First-principles data

orthorhombic HZO [Cmmm, no. 65], Vac_Hf^{×} center, Hf-rich by DFT-r2SCAN => formation energy 16.8 eV